First-principles data

crystal & system & theory & average Z*_Born(Mn) [e] & average Z*_Born(Hf) [e] & average Z*_Born(O) [e] \\
\hline
monoclinic (P21/c) HfO2 with Mn on 6.25% of the cation sites and compensating vacancies on 3.12% of the O sites & stress-free, one quasi-random Hf30Mn2O62 cell & r2SCAN+rVV10 & 2.40 & 5.09 & -2.54 \\